| Compound | Space group | experiment | Theory | Remark | Result |
|---|---|---|---|---|---|
| Co3La8 | R-3 | - | DFT-r2SCAN | the magnetic order is undecided | largest atomic magnetic moment 0.15 μB; saturation magnetic polarisation Js 0.02 T; absolute spin polarisation at the Fermi level 1 %; energy advantage of parallel spin alignment over the best alternative arrangement 1 meV per magnetic atom |
| Cl2CuO6 | P2_1 | - | r2SCAN+U | the magnetic order is undecided | largest atomic magnetic moment 0.73 μB; saturation magnetic polarisation Js 0.09 T; energy advantage of parallel spin alignment over the best alternative arrangement 0.0 meV per magnetic atom |
| CoO5SiZn2 | C2/m | - | r2SCAN+U | - | largest atomic magnetic moment 2.61 μB; saturation magnetic polarisation Js 0.00 T; energy advantage of parallel spin alignment over the best alternative arrangement -1.7 meV per magnetic atom |
| Fe2P-type dimanganese phosphide | P-62m | ordered moment = 1.68 μB (hexagonal, for Mn, 4.2 K, Mn II site) | DFT-r2SCAN | the magnetic order is undecided | largest atomic magnetic moment 3.47 μB; saturation magnetic polarisation Js 1.29 T; absolute spin polarisation at the Fermi level 33 %; energy advantage of parallel spin alignment over the best alternative arrangement -26 meV per magnetic atom |